Computed values

Task: estimate the PBE result for orthorhombic Sn2Zn2Au (Ccc2, No. 37) (+0.75% uniaxial strain parallel to [010]).
Answer: volume 22.1 Å³/atom

Task: estimate the PBE+U result for orthorhombic CrTl5O4 (Pmmn, No. 59).
Answer: energy of formation -1.07 eV/atom

Q: What does SCAN give for rhombohedral ZrCu (R-3m, No. 166)?
A: The density of states within about 0.2 eV of the Fermi level is 1.031 states/eV per atom and the mean Fermi velocity is 4.067 10⁵ m/s.

Q: What does PBE+U give for monoclinic Cr3MgLiO7 (P2_1/m, No. 11)?
A: The lattice constant a is 7.546 Å, the lattice constant b is 3.832 Å, the lattice constant c is 9.132 Å and the β of the conventional cell is 99.20 °.